First-principles data

* triclinic Ga₂MgSe₃Te (P1, #1), +1.5% uniaxial strain along [010]: r2SCAN lowest q = 0 optical phonon frequency ν_opt (minus sign if imaginary) 70.15 cm⁻¹, direction-averaged optical dielectric constant 6.271, directionally averaged long-wavelength refractive index 2.504
* trigonal Ag₂Mg₂P₄Sr₃ (P3̄m1, #164): PBEsol lowest q = 0 optical phonon frequency ν_opt (minus sign if imaginary) 57.05 cm⁻¹
* cubic lead metasilicate (Pm3̄m, #221), -3% biaxial strain in the (001) plane: PBEsol (remark: doubtful: two programs disagree under PBEsol) lowest q = 0 optical phonon frequency ν_opt (minus sign if imaginary) -198.1 cm⁻¹
* monoclinic Mg₃Nb₂O₈ (C2/m, #12): r2SCAN lowest q = 0 optical phonon frequency ν_opt (minus sign if imaginary) 124.6 cm⁻¹
* tetragonal As₂Ni₂Sr (I4/mmm, #139), +3% biaxial strain in the (100) plane: optB88-vdW lowest q = 0 optical phonon frequency ν_opt (minus sign if imaginary) -63.69 cm⁻¹
* Cu3Au-type MnPt₃, +1.6% biaxial strain in the (110) plane, other dimensions held: r2SCAN lowest q = 0 optical phonon frequency ν_opt (minus sign if imaginary) 108.7 cm⁻¹
* hexagonal ordered W₀.₂₅Mo₀.₇₅Se₂ (P6̄m2, #187), +1.5% uniaxial strain along [11-20], other dimensions held: r2SCAN+D3(BJ) lowest q = 0 optical phonon frequency ν_opt (minus sign if imaginary) 16.04 cm⁻¹
* rhombohedral AuLaPdZn (R3m, #160): PBEsol lowest q = 0 optical phonon frequency ν_opt (minus sign if imaginary) 79.70 cm⁻¹
* tetragonal Al₄Cu₄Mo₃V (I4mm, #107), at 8 GPa: r2SCAN lowest q = 0 optical phonon frequency ν_opt (minus sign if imaginary) 16.24 cm⁻¹
* cubic BCRh₆Sm₂ (Fm3̄m, #225): PBEsol lowest q = 0 optical phonon frequency ν_opt (minus sign if imaginary) 70.97 cm⁻¹
* monoclinic As₃Ga₃InN (Pm, #6): MACE-MPA-0 (machine-learned potential) lowest q = 0 optical phonon frequency ν_opt (minus sign if imaginary) 55.84 cm⁻¹
* trigonal CdHg₄MgTe₆ (P3m1, #156), +1.5% biaxial strain in the (0001) plane, other dimensions held: PBEsol lowest q = 0 optical phonon frequency ν_opt (minus sign if imaginary) 15.19 cm⁻¹
* orthorhombic ordered Pt₂Si₀.₅Ge₀.₅ (Imma, #74): r2SCAN lowest q = 0 optical phonon frequency ν_opt (minus sign if imaginary) -58.89 cm⁻¹
* cubic ScW₄Zr (F4̄3m, #216), -2.25% biaxial strain in the (111) plane: HSE06 lowest q = 0 optical phonon frequency ν_opt (minus sign if imaginary) 138.7 cm⁻¹
* Zn5S4Te (P3m1), -3% uniaxial strain along [1-100]: r2SCAN lowest q = 0 optical phonon frequency ν_opt (minus sign if imaginary) 22.64 cm⁻¹
* tetragonal In₃Ru (P4₂/mnm, #136), +0.8% uniaxial strain along [110]: PBEsol lowest q = 0 optical phonon frequency ν_opt (minus sign if imaginary) 48.46 cm⁻¹
* trigonal Cl₆MnRbSc (P312, #149): r2SCAN lowest q = 0 optical phonon frequency ν_opt (minus sign if imaginary) 57.18 cm⁻¹
* trigonal ordered Cd₀.₇₅Hg₀.₂₅S₀.₅Te₀.₅ (P3m1, #156), +2% uniaxial strain along [0001], other dimensions held: N12 lowest q = 0 optical phonon frequency ν_opt (minus sign if imaginary) 22.04 cm⁻¹
* tetragonal CuFSeSr (P4/nmm, #129): HSE06 lowest q = 0 optical phonon frequency ν_opt (minus sign if imaginary) 63.27 cm⁻¹
* Pt7Ni (Fm-3m), +2% biaxial strain in the (001) plane, other dimensions held: PBEsol lowest q = 0 optical phonon frequency ν_opt (minus sign if imaginary) 75.18 cm⁻¹
* LuAl2N3 (Imm2): r2SCAN lowest q = 0 optical phonon frequency ν_opt (minus sign if imaginary) 162.8 cm⁻¹, direction-averaged optical dielectric constant 5.150, directionally averaged long-wavelength refractive index 2.269
* tetragonal Au₃Ni (P4/mmm, #123), -4.5% biaxial strain in the (001) plane: r2SCAN lowest q = 0 optical phonon frequency ν_opt (minus sign if imaginary) 49.08 cm⁻¹
* In2AlGaP3As (Cm), +1% biaxial strain in the (010) plane: r2SCAN lowest q = 0 optical phonon frequency ν_opt (minus sign if imaginary) 68.79 cm⁻¹
* orthorhombic ordered In₀.₅Ga₀.₅As₀.₂₅Sb₀.₇₅ (Pmm2, #25), +2% biaxial strain in the (100) plane: PBEsol lowest q = 0 optical phonon frequency ν_opt (minus sign if imaginary) 38.65 cm⁻¹